Simulation summary

1. rhombohedral ZnGeN₂ (zinc germanium dinitride) in R3m, #160, (112̄0)-oriented surface, slab thickness = 9.6 Å: PBE CBM depth below vacuum 4.94 eV